[rev-vdW-DF2] Ge2SSe in Pmc2_1, sheet, 4 layers: mean distance to the closest neighbouring atom = 2.488 angstrom, thickness d from the bottommost to the topmost atom = 18.79 angstrom, average interlayer spacing = 5.388 angstrom
[PBEsol] Cd3MgS2Te2(11-20) surface in R3m, 6.5 Å film: mean distance to the closest neighbouring atom = 2.563 angstrom, height difference between the highest and lowest nuclei in the film = 5.094 angstrom, smallest interatomic separation = 2.374 angstrom
[PBE] Pt in Fm-3m, (110) surface, 9.8 Å film: mean distance to the closest neighbouring atom = 2.704 angstrom, height difference between the highest and lowest nuclei in the film = 8.116 angstrom, smallest interatomic separation = 2.689 angstrom
[PBE] AuAg in R-3m, (10-10) surface, 5.1 Å film: mean distance to the closest neighbouring atom = 2.813 angstrom, height difference between the highest and lowest nuclei in the film = 4.639 angstrom, smallest interatomic separation = 2.793 angstrom